Within RPBE, interstitial O at the asymmetric 35.4° grain boundary (1 -4 1)/(-11 -4 5) (Σ27) in fcc Cu (site ranked 12 of 91 from the most stable by a learned potential, 1.23 solute atoms per nm²) (remark: not checked against measurements; the solute changed the boundary's structure) is found to have a segregation energy from its most stable site in bulk Cu (negative if bound) of -0.82 eV.